When W on Ga's site in zinc-blende GaAs (F-43m) (charge +1, spin 1, about Td symmetry, nucleus: W with 4 As at 2.46 Å, part of the defect and with the most spin) is calculated with PBEsol on HSE06 geometries (remark: transition-metal guests' couplings missed their lab check; the orbital term is left out, and may be large; the isotropic part lacks core polarization), the axial ¹⁸³W hyperfine coupling b (A∥ = a + 2b) is 0.00 MHz.